Calculated properties

Q: What does r²SCAN give for ZrFe₃Ge₂ (space group P6₃/mmc)?
A: The minimum site-exchange energy of two unlike atoms is 1.88 eV.